With DFT-r2SCAN, we obtain for the tantalum niobium selenide TaNb₂Se₄ [C2/m, no. 12] a DOS at the Fermi level (SOC included) of 0.33 per eV per atom. Calculations on the yttrium vanadium antimonide YVSb₃ [Pbcm, no. 57] with DFT-r2SCAN yield a DOS at the Fermi level (SOC included) of 0.36 per eV per atom. With DFT-r2SCAN, we obtain for Ca4Pd7Au6 [Im-3m] a DOS at the Fermi level (SOC included) of 0.27 per eV per atom. Calculations on the magnesium palladium antimonide Mg₂Pd₈Sb [Immm, no. 71] with DFT-r2SCAN yield a DOS at the Fermi level (SOC included) of 0.33 per eV per atom.